First-principles data

When a vacuum-separated ZrO₂ (-111) slab containing 6 cation layers and constructed from the monoclinic structure (space group P21/c) (bare, doped with 1 Al for Zr and 1 interstitial H per 44 Å² cell, dopants in the second cation layer) is calculated with PBEsol on r²SCAN+rVV10 geometries (remark: the same calculation in r2SCAN+rVV10 missed its lab check), the segregation energy E_seg relative to the slab centre (negative = favourable) is -0.210 eV per Al.
We ran r²SCAN on r²SCAN+rVV10 geometries on a freestanding HfO₂ membrane with (101) faces and 6 cation layers, derived from the tetragonal P42/nmc polymorph (hkl for a 3.6 × 3.6 × 5.2 Å cell, adsorbate-free, 2 Hf → Al substitution + 1 O vacancy per 45 Å² cell, Al in cation layer 2 (surface = 1)) (remark: the same calculation in r2SCAN+rVV10 missed its lab check; the doped film is only metastable; the doped film is only metastable with the dopants in the middle) and found that its segregation energy E_seg relative to the slab centre (negative = favourable) is -0.560 eV per Al.